[PBEsol] Ta₂AlC MAX phase, substitutional cobalt impurity at the aluminum site (Co_Al), 1 of 8 replaced: electronic density of states near the Fermi level (within about 0.4 eV) = 0.404 states/eV per atom, spin polarization near the Fermi level = -6.17 %, net μ_spin per cell = 1.309 μB, maximum local spin moment = 1.129 μB
[HSE06] YIrZn [Cmcm]: computed bandgap = 0.00 eV
[SevenNet-0 (machine-learned potential)] Mg4Zn3NiO8 [P3m1]: Hill shear modulus = 38.41 GPa, E_Hill = 103.8 GPa, C11 = 174.5 GPa, C12 = 100.3 GPa, C13 = 86.38 GPa, C33 = 155.4 GPa
[r2SCAN+SOC] WMo₃Se₆Te₂ [Cm], substitutional phosphorus impurity at the selenium site (P_Se) (site 6 of 6), 1 of 12 replaced (remark: doubtful: it includes the strain energy of another functional's geometry): substitution energy = 1.17 eV
[HISS] Pb3SnSe2Te2 [Cm], (010) surface, 6.6 Å film: conduction band minimum below the vacuum level = 3.90 eV
[SevenNet-0+D3(BJ) (machine-learned potential)] ordered Bi₂Te₀.₅Se₂.₅ [Cm]: formation energy per atom = -0.39 eV/atom
[HISS] YCu₄P₂(001) slab [P4₂/mnm], 3.7 Å thick film: computed bandgap = 0.00 eV
[r2SCAN] In₅Ge, (010)-oriented film, ~8 Å thick, outermost In replaced by Al: work function Φ = 4.16 eV